Computed values

With optB88-vdW//r2SCAN+rVV10, we obtain for the reaction O-H* + Ru(acac)2(CO)2 → O-Ru(acac)(CO)2* + Hacac (Ru(acac)2(CO)2 = bis(acetylacetonato)dicarbonylruthenium) on amorphous SiO2 with 4.1 OH per nm² (1.45 nm² cell) (remark: not checked against measurements; one patch of a glass that a learned potential made; the slab has a lower form) an energy of the adsorbed products relative to the separated reactants of -1.23 eV, an energy of the separated products relative to the separated reactants of 0.85 eV, an overall reaction energy, separated reactants to separated products (annealed surface) of 0.57 eV and an energy cost of desorbing the volatile by-product of 2.08 eV. With optB88-vdW//rev-vdW-DF2, we obtain for CCCC(ads) → CCC(ads) + C(ads) on Ru(0001) (remark: not checked against measurements) a reaction energy with each species adsorbed separately of -0.67 eV. Calculations on the reaction AlH(iPr-amd)* → AlH* + iPr-amd* on Cu(111) (iPr-amd: N,N'-diisopropylacetamidinate) with optB88-vdW//rev-vdW-DF2 (remark: this method puts whole depositions too far uphill) yield a reaction energy with each species adsorbed separately of 1.49 eV. Calculations on the reaction SiF* + H* → HF* + Si* on Rh(111) with optB88-vdW//rev-vdW-DF2 (remark: not checked against measurements) yield a reaction energy with each species adsorbed separately of 1.96 eV. Calculations on the reaction HCOOH → O2CH* + H* (by O-H scission) on clean tungsten (110) surface (1.13 nm² cell) with rev-vdW-DF2//r2SCAN+rVV10 (remark: not checked against measurements) yield an energy of the adsorbed products relative to the separated reactants of -2.71 eV. With optB88-vdW//rev-vdW-DF2, we obtain for the reaction SiH4* + Cl* → SiH3* + HCl* on Co/Si-terminated CoSi(100) precovered with 8.5 Cl per nm² (1.17 nm² cell) (remark: not checked against measurements; the surface itself rearranges; the layer rearranges into a higher form than its reference, and a lower one may exist) a reaction energy with each species adsorbed separately of 0.06 eV. With optB88-vdW//rev-vdW-DF2, we obtain for the reaction Ni(CH3CH(CH3)NCHCHNC(CH3)CH3)(iPr-dad)* → Ni(iPr-dad)* + CH3CH(CH3)NCHCHNC(CH3)CH3* on Al/Ni-terminated NiAl(110) (iPr-dad: 1,4-diisopropyl-1,4-diazabutadiene) (remark: this method puts whole depositions too far uphill) a reaction energy with each species adsorbed separately of -0.35 eV. With optB88-vdW//rev-vdW-DF2, we obtain for the reaction AlH(N(CH3)2)* → Al(N(CH3)2)* + H* on Al-terminated θ-CuAl2(001) (remark: this method puts whole depositions too far uphill) a reaction energy with each species adsorbed separately of 0.54 eV. Calculations on the reaction H* + H* → H2(g) (recombinative desorption) at the two atoms of one dimer (Ge-H and Ge-H) on otherwise clean Si(001)-2×1, with its top layer of Ge (2.36 nm² cell) with HSE06-D3(BJ)//r2SCAN+rVV10 (remark: not checked against measurements; other bonds change too; the surface rearranged as it relaxed) yield a ΔE_rxn (separated products) of 1.26 eV, an E_rxn, adsorbed final state, no desorption of 1.14 eV and an energy needed to release the adsorbed product into the gas phase of 0.11 eV. Calculations on the reaction CCHCO* → CHC* + CO* on Ir(111) with r2SCAN+rVV10//rev-vdW-DF2 (remark: not checked against measurements) yield a reaction energy with each species adsorbed separately of -0.61 eV. Calculations on the reaction Si-C + H2O → Si-OH + H-C of one molecule with one Si-C bond in Si32C16O48H32 model of organosilicate glass (SiCOH) in which one bridge in four is CH2 (at one 1.86 Å bond picked for a low transition state, with the attacked Si bonded to 3 O and 1 C, and the leaving C to 2 H and 2 Si at angles of 110°, 110° and 112° to the bond) with r2SCAN on r2SCAN+rVV10 geometries (remark: the same calculation in r2SCAN+rVV10 missed its lab check on reaction energies; the glass is a bond-switching model) yield a reaction energy relative to the gas-phase molecule and the pristine glass (negative = exothermic) of -0.74 eV. With optB88-vdW//rev-vdW-DF2, we obtain for the dissociation step TiBr(a) → Ti(a) + Br(a) on the C49-TiSi2(021) slab terminated by Si (bulk cell a < c < b) (remark: this method puts whole depositions too far uphill) a reaction energy with each species adsorbed separately of 0.70 eV.